* NiGaF6 (R-3): r²SCAN+U separation of the two highest valence bands in the VBM spin channel 0.01 eV
* LiPbUS4 (Imma): DFT (r2SCAN) separation of the two highest valence bands in the VBM spin channel 0.00 eV
* EuNa5P4Ta (Cc, No. 9): DFT (r2SCAN) separation of the two highest valence bands in the VBM spin channel 0.00 eV, energy separation between the spin-up and spin-down valence-band maxima 1.19 eV
* EuO4PRb (Pnma, No. 62): DFT (r2SCAN) separation of the two highest valence bands in the VBM spin channel 0.00 eV
* BaCo2O8P2 (P21/c, No. 14): r²SCAN+U separation of the two highest valence bands in the VBM spin channel 0.00 eV
* C28H16N10NiS4 (I-4, No. 82): r²SCAN+rVV10 separation of the two highest valence bands in the VBM spin channel 0.26 eV, energy separation between the spin-up and spin-down valence-band maxima 0.21 eV
* CaCu2O3 (Cmmm, No. 65): DFT (r2SCAN) separation of the two highest valence bands in the VBM spin channel 0.07 eV
* La2Mn2Se5 (Ima2, No. 46): r²SCAN+rVV10 separation of the two highest valence bands in the VBM spin channel 0.00 eV
* Br2ClMnRb (R-3m, No. 166): r²SCAN+U+rVV10 separation of the two highest valence bands in the VBM spin channel 0.00 eV
* Al2MnO8W (Cmmm, No. 65): r²SCAN+U separation of the two highest valence bands in the VBM spin channel 0.35 eV
* CrNa4O8Sc3 (R-3m, No. 166): r²SCAN+U separation of the two highest valence bands in the VBM spin channel 0.09 eV
* kanonaite (AlMnO5Si): r²SCAN+U separation of the two highest valence bands in the VBM spin channel 0.32 eV